{"compound": "monoclinic K2CeMnO4 (potassium cerium manganese oxide)", "space_group": "P2/m", "method": "a test of r²SCAN+U's magnetic order (no splitting calculated)", "remark": "not an altermagnet", "mean altermagnetic splitting in HSE06 [eV]": 0.000}